According to DFT (r2SCAN), orthorhombic AuMgCsSe2 (Cmme, #67) (on the lattice of CsMgAuTe2) has a mean nearest-neighbour distance of 2.813 angstrom and a mean distance d_avg of the 3 nearest atoms from the Se site of 2.589 angstrom.

According to DFT (r2SCAN), monoclinic TiMgLi2Se4 (P2/m, #10) (on the lattice of Li2MgZrSe4) has a mean nearest-neighbour distance of 2.666 angstrom and a mean distance d_avg of the 6 nearest atoms from the Ti site of 2.619 angstrom.

According to DFT (r2SCAN), cubic Si (Ia-3, #206) (+5.4% shear strain between [001] and [110]) has a mean nearest-neighbour distance of 2.318 angstrom, a minimum distance from Si to its nearest neighbors of 2.312 angstrom and a longest center-to-vertex distance in the Si coordination polyhedron of 2.416 angstrom.

According to hybrid DFT (HSE06), Cd5Se3Te2 (Imm2) (+1.6% biaxial strain in the (010) plane, other dimensions held) has a mean nearest-neighbour distance of 2.723 angstrom, a minimum distance from Cd to its nearest neighbors of 2.689 angstrom and a longest center-to-vertex distance in the Cd coordination polyhedron of 2.863 angstrom.

According to DFT (r2SCAN), tetragonal HgCu2O4 (I41/amd, #141) (on the lattice of Cu2ZnO4) has a mean nearest-neighbour distance of 1.876 angstrom and a mean distance d_avg of the 4 nearest atoms from the Hg site of 2.158 angstrom.

At the DFT-PBEsol level, orthorhombic CrCaOSe (Pmn21, #31) (on the lattice of CaCrOS) shows a mean nearest-neighbour distance of 2.063 angstrom and a mean distance d_avg of the 3 nearest atoms from the Se site of 2.379 angstrom.

According to DFT-PBEsol, orthorhombic In2GaZnAu4Ca2 (C222, #21) (on the lattice of Ba2Au4ZnGaIn2) has a mean nearest-neighbour distance of 2.881 angstrom and a mean distance d_avg of the 16 nearest atoms from the Ca site of 3.589 angstrom.

At the DFT (r2SCAN) level, tetragonal Zn2GeSiP4 (I-42m, #121) (on the lattice of Zn2GeSiAs4) shows a mean nearest-neighbour distance of 2.395 angstrom and a mean distance d_avg of the 4 nearest atoms from the P site of 2.426 angstrom.